Computed values

According to HSE06@PBE, HfSnO4(010) (Cmmm) (13.8 Å slab) has a VBM depth below vacuum of 8.7 eV.
According to DFT-PBE, a neutral boron vacancy defect in CrB-type NiB (24-atom host supercell) has a D(E) averaged from about 0.4 eV below to about 0.4 eV above E_F of 0.366 states/eV per atom.
At the AM05 level, BiNbTe4(110) (Imma) (11.4 Å slab) shows an electron work function of 4.9 eV.
At the DFT-PBE level, the (001) surface of rock-salt PbSe (Fm-3m) (18.3 Å film) shows a VBM depth below vacuum of 4.6 eV.
According to DFT-PBE, a (11-20) film of HfWC (around 8 angstroms thick, outermost hafnium swapped out for tantalum) has a D(E) averaged from about 0.2 eV below to about 0.2 eV above E_F of 0.581 states/eV per atom.
According to WC, CrReO4 (P-43m) has a net magnetic moment μ of 0.8 Bohr magnetons per atom.
Measurements on bulk InGaP2 (R3m) find a band gap of 1.8 eV (spontaneously ordered sample, approximate value). At the DFT-PBEsol level, CuPt-type InGaP2(11-20) (4.0 Å slab) shows a calculated bandgap of 1.8 eV.
According to DFT-PBEsol, a neutral native indium interstitial in B1 InN (32-atom simulation cell, In-rich chemical potentials) (remark: doubtful) has an energy of formation of 8.1 eV.
According to DFT-PBEsol, a neutral cesium vacancy defect in CsK3IBr3 (Pm-3m) (32-atom supercell, referenced to the pure elements) has an energy of formation of 4.9 eV.
According to DFT-PBEsol, WC-type NbN(11-20) (8.8 Å slab) has a surface energy per unit area of 3.2 J/m^2.
According to DFT-PBEsol, Mo substituting for Al in Al3Ir (P63/mmc) (1 in 36) has a D(E) averaged from about 0.4 eV below to about 0.4 eV above E_F of 0.331 states/eV per atom.
At the PBE+rVV10L level, Cs4NaLiSb2Cl12 (I4/mmm) shows a m_e* of 0.23 m₀.
At the DFT-PBE level, Hg2Zn2S3Se (P3m1) shows a lowest optical phonon frequency at Γ (imaginary shown as negative) of 21.78 cm⁻¹.
At the DFT-r2SCAN level, a tellurium atom occupying an arsenic lattice site (site 2 of 3) in Ga4As3Sb (R3m) (substitution level 1/12) shows a lattice parameter along the a axis of 4.146 Å, a length of lattice vector c of 40.22 Å, a ⟨d⟩ from the doped site to its 4 NNs of 2.716 Å and a relative change in volume per atom of 2.783 %.
At the revTPSS level, PtNiAl2 (I4/mmm) shows a D(E) averaged from about 0.4 eV below to about 0.4 eV above E_F of 0.409 states/eV per atom.
According to DFT-PBE, a neutral lanthanum vacancy defect in LaPdGa6 (P4/mmm) (32-atom host supercell) has a D(E) averaged from about 0.4 eV below to about 0.4 eV above E_F of 0.341 states/eV per atom.
According to SevenNet-0 (machine-learned potential), Cu4SiGeO8 (I-4m2) has a heat of formation of -1.2 eV per atom.
According to DFT (LDA), a sheet of FeC2N2Te2 (C2/m) (2L) (remark: doubtful) has a calculated direct band gap of 0.702 eV.
At the DFT-PBEsol level, a sheet of NbSnS2Se2 (Pm) (3L) shows an electron work function of 5.5 eV.
According to DFT-PBEsol, AuCuAl2(001) (P21/m) (18.9 Å slab) has a nearest-neighbor distance averaged over all atoms of 2.493 Å, a film thickness t from the outermost nuclear positions of 18.05 Å and a closest atom–atom distance of 2.393 Å.
At the DFT-PBE level, Sn2PbO4 (P42/mbc) shows a m_e* of 0.24 m₀.
According to DFT (LDA), TaNbSb2 (Imm2) has a mean atomic volume of 20 Å^3/atom.
According to DFT-PBE, Te5Se (C2) has a calculated direct band gap of 0.295 eV.
According to DFT-PBEsol, Sr4HfZrTi2O12 (Pmm2) has a heat of formation of -3.3 eV per atom.